Simulation summary

BeO (space group P42/mnm) by DFT-HSE06 => calculated direct band gap 9.22 eV; vs experimental value: BeO (P63mc): band gap = 10.6 eV
ErNi2Sn (space group Fm-3m) by DFT-r2SCAN => formation enthalpy -0.48 eV atom⁻¹
CuS4TaTc2 (space group #2), ion: Cu, by: vacancy by the learned potential PET-MAD (on structures that it relaxed and DFT didn't) => copper vacancy migration energy Em (machine-learning interatomic potential) 0.33 eV, Cu vacancy migration barrier for 3D diffusion (machine-learning potential) 0.46 eV
epsilon-zinc hydroxide, (001)-oriented surface by r2SCAN+rVV10 => surface formation energy 0.80 J/m²
HKPd3 (space group #221), (210)-oriented surface by r2SCAN+rVV10 => surface formation energy 0.78 J/m²
SiTi2Zr (space group #82) by DFT-r2SCAN => V/N 17.9 A^3/atom
Cl4Sr11Te9 (space group #166) by DFT-HSE06 => calculated bandgap 2.60 eV
Fe2PdCuSb2 (space group Pmma) by DFT-r2SCAN => formation enthalpy -0.06 eV atom⁻¹
GeIrK (space group #63) by DFT-r2SCAN => magnetization M 0.00 μ_B/atom
GaAs, doped with 10^19 cm⁻³ Be and 10^17.5 cm⁻³ O, grown at 875 °C with anion share 0.5 by VASP (PBEsol with hybrid band edges) => log₁₀(p/cm⁻³) 18.99, thermal ionisation energy of the acceptor 0.0202 eV, dopant chemical potential relative to saturation 1.42 eV
yellow-phase CsSnI3 (space group Pnma), interstitial H by r2SCAN+rVV10, against HSE06's band edges => donor ionization energy 1.65 eV, interstitial hydrogen acceptor energy EA − EV 1.03 eV, depth of the defect's deepest level from the nearer band edge 1.03 eV
Na4BaSrO4 (space group P-3m1) by DFT-r2SCAN => magnetization M 0.00 μ_B/atom